Computed values

1. monoclinic ordered PbS$_{0.25}$Se$_{0.5}$Te$_{0.25}$ (No. 12), -0.75% equibiaxial strain in (001): r2SCAN hole mass (harmonic mean over directions) 0.139 m_e, energy relative to the unstrained cell 1.049 meV/atom, mean in-plane stress, positive in tension -0.726 GPa
2. rhombohedral Pb$_{3}$Cd$_{2}$S$_{4}$Se (No. 160): PBEsol lattice constant a 4.057 Å, lattice constant c 49.84 Å, density 7.387 g/cm³, mean distance to the nearest neighbour 2.840 Å
3. Li2MnTeO6 (R3), spins parallel: HSE06 calculated band gap 2.89 eV
4. hexagonal LuNi$_{5}$ (No. 191): SCAN density of states within about 0.2 eV of the Fermi level 0.733 states/eV per atom, spin polarisation near the Fermi level -52.11 %, largest spin moment on one atom 0.485 μB
5. orthorhombic Co (No. 63), ISPIN = 1: r2SCAN density of states within about 0.4 eV of the Fermi level 2.397 states/eV per atom, energy relative to the ferromagnetic start 532.8 meV per Co atom
6. orthorhombic ordered Hf$_{0.5}$Ti$_{1.5}$CN (No. 47), +1% equibiaxial strain in (001): r2SCAN calculated band gap 0.00 eV
7. Nb7Co (Im-3m): PBEsol+DMFT largest lasting moment of a d shell in the paramagnet 0.396 μB, largest instantaneous moment of a d shell 1.746 μB, mass enhancement of the quasiparticles 1.244
8. tetragonal AgLiCdSiS$_{4}$ (No. 82): AM05 electron effective mass 0.27 electron masses
9. monoclinic InFe$_{5}$S$_{8}$ (No. 12): MACE-MPA-0 (machine-learned potential) (remark: without LO-TO splitting) highest zone-center phonon 326 cm⁻¹
10. monoclinic Mn$_{2}$FeNi$_{6}$ (No. 12): SevenNet-0 (machine-learned potential) lowest optical phonon at the zone centre (negative if imaginary) 96.44 cm⁻¹
11. tetragonal ordered Zr$_{0.5}$Ti$_{2.5}$Fe$_{2}$Cu (No. 139): r2SCAN formation energy -0.11 eV per atom
12. rhombohedral ScCo$_{2}$Ga$_{4}$ (No. 166), in the unit cell of ScIr$_{2}$Ga$_{4}$: PBEsol elastic constant C33 133.5 GPa, elastic constant C44 28.47 GPa, Poisson's ratio (Hill average) 0.323, longitudinal speed of sound in a polycrystal 4.245 km/s, transverse speed of sound in a polycrystal 2.170 km/s, elastic Debye temperature 288.1 K
13. monoclinic Hf$_{6}$C$_{3}$N (No. 5): SOGGA formation energy -1.05 eV per atom
14. rhombohedral RuCo$_{3}$Ge$_{3}$Si (No. 146): PBEsol formation energy -0.36 eV per atom
15. MgZnSi2O6 (P3m1): PBEsol hole mass (harmonic mean over directions) 1.565 m_e, median energy of the optical transitions 9.700 eV
16. triclinic Cr$_{3}$Se$_{4}$ (No. 2), +1.5% equibiaxial strain in (001): PET-OMat-S (machine-learned potential) (remark: doubtful) volume 20.4 Å³ per atom